* Ir(111)-(2×2) with 0.25 ML of O in fcc sites, C atom (in CH3Al; bonded to 3 H and Al) of reacted AlHMe2 (split into CH3Al (on Ir and O), H (on Ir) and CH3 (on O)), adsorption density 0.98 nm⁻²: r2SCAN ΔSCF on r2SCAN+rVV10 geometries (remark: its lab check passed, but had no case like this; other products may be lower) BE(C 1s) relative to the Fermi edge with single-line experimental calibration 283.01 eV
* Pca2₁ Hf₀.₅Zr₀.₅O₂ with 6.25% La on cation sites, compensated by vacancies on 1.56% of O sites, (001)-oriented film at +3% epitaxial strain, biaxial, one Hf₁₅Zr₁₅La₂O₆₃ special quasirandom structure, uniform switching through the Pbcm phase, oxygen ions passing through the cation planes: DFT (LDA) (remark: not checked against measurements) ferroelectric switching energy barrier 136.0 meV per formula unit, ΔE(reversed − initial), same dopant site occupancy 6.9 meV per formula unit, ½ΔP on switching, c-axis component 68.7 μC/cm2
* Mg-doped InP (F-43m, 3.1×10²⁰ cm⁻³, 1.56% of In sites substituted), periodically arranged neutral impurities, cell dimensions from r2SCAN+rVV10 for the undoped crystal, no spin-orbit interaction: DFT (r2SCAN) (remark: not checked against measurements) depth of the Fermi level below the VBM (pristine host, same hole density, compensating jellium) 0.112 eV
* monoclinic ZrO₂(1̄11) ALD starting surface with 4.5 bridging hydroxyls (OH) per nm², reaction (O)2Zr(C5H5)(NMe2)* + H2O → (O)2Zr(C5H5)(OH)* + HNMe2 (co-reactant's ligand exchange; following O-H* + ZrCp(NMe2)3 → O-Zr(C5H5)(NMe2)2* + HNMe2 and then O-H* + O-Zr(C5H5)(NMe2)2* → (O)2Zr(C5H5)(NMe2)* + HNMe2; the grafted Zr is bonded to three O of the surface), 1.33 nm² surface cell: rev-vdW-DF2//r2SCAN+rVV10 (remark: not checked against measurements) E_ads before reaction (negative = bound) -1.00 eV, overall reaction energy, from separated reactants to separated products -0.37 eV, reaction energy ΔE, separated reactants → separated products, at the most favorable site found -0.63 eV, E_rxn with the gaseous product still adsorbed, relative to the separated reactants -1.55 eV, desorption energy of the gaseous product 1.17 eV